Task: estimate the DFT-r2SCAN result for SrRu₂As₂ in I4/mmm, No. 139 (r2SCAN-optimized geometry).
Answer: ρ₀λ product along a (constant mean free path approximation) 22.7 ×10⁻¹⁶ Ω m², ρ₀λ product along c (constant mean free path approximation) 23.6 ×10⁻¹⁶ Ω m² and ρλ (constant λ, from direction-averaged σ) 23.0 ×10⁻¹⁶ Ω m²

Task: estimate the LAK on r²SCAN geometries result for a Zn atom (bonded to 4 O; 3.85 Å from the defect) at interstitial H (charge -1; as H on metal; nearest metals Ga at 1.6 Å, In at 2.2 Å, Zn at 2.5 Å, In at 3.4 Å and Ga at 3.5 Å) in a-In–Ga–Zn–O with cation ratio In:Ga:Zn = 1:1:4 (remark: such values missed their lab check; a learned potential made the glass; usually not the lowest form at this charge; includes a lasting rearrangement of the glass; the sign means little, as η is near 1).
Answer: nuclear quadrupole coupling constant C_Q of ⁶⁷Zn -18.7 MHz

Q: What does RPBE give for diffusion of the pair of substitutional Cu and a vacancy on N sites along the Σ5 (310)[001] symmetric tilt grain boundary in rock-salt TiN (remark: not checked against measurements)?
A: The ΔEm ([001]) is 4.31 eV, the ΔEm ([1-30]) is 3.33 eV, the lowest-direction migration energy relative to bulk is 0.77 eV and the migration barrier in the easiest direction minus the bulk's, plus the segregation energy is -3.34 eV.

Task: estimate the LAK result for η-phase (Nb₃Ni₂Si) (r2SCAN-optimized geometry).
Answer: Sharvin conductance per unit area through the (001) plane 0.256 ×10¹⁵ S/m², Sharvin conductance per unit area through the (110) plane 0.260 ×10¹⁵ S/m² and Sharvin conductance per unit area through the (111) plane 0.265 ×10¹⁵ S/m²

Task: estimate the a collision-limit estimate on ωB97M-V//PBE0-D3(BJ) result for the gas-phase reaction Fe(CO)4(OH2) → Fe(CO)4 + H2O (remark: not checked against measurements; unsure, as CCSD(T) disagrees; a ground state's spin is unsure; at the collision or kT/h limit).
Answer: upper-bound log10 k(p→∞) at 200 °C, with k in s⁻¹ 13.0, upper-bound log10 k(p→∞) at 300 °C, with k in s⁻¹ 13.1 and upper-bound log10 k(p→∞) at 400 °C, with k in s⁻¹ 13.1

Task: estimate the LC-ωPBE-D3(BJ)/SMD//B3LYP-D4 result for the solution-phase reaction SiF(SiH₃)₃ + NH₃ → HF + Si(NH₂)(SiH₃)₃ (solvent: water) (un-ionized molecules at 1 M in pure water, without explicit solvation) (remark: checked against only a few measurements; the continuum hydrates HF too weakly).
Answer: ΔG at 25 °C 61.0 kJ/mol

Task: estimate the r²SCAN+rVV10 result for one Kr atom in amorphous Si3N4 (at one cell's bottleneck, in a ring of 6 Si and 6 N atoms, centred 1.71 Å from the nearest atom of the undisturbed glass, closest contact Kr to N 2.45 Å) (remark: a learned potential made the glass; bonds of the glass change).
Answer: hop distance over the barrier 6.1 angstrom, largest shift in position of a glass atom from before to after the hop 0.5 angstrom, single-hop migration barrier from the shallower site (coarser settings) 2.69 eV and energy barrier for that single jump from its lower-energy side at coarser settings 4.74 eV

Q: What does PBE0-D3(BJ)//ωB97X-D3(BJ) give for the gas-phase dissociation VO(OH) → V(OH) + O (remark: not checked against measurements)?
A: The bond dissociation energy at 0 K is 6.14 eV.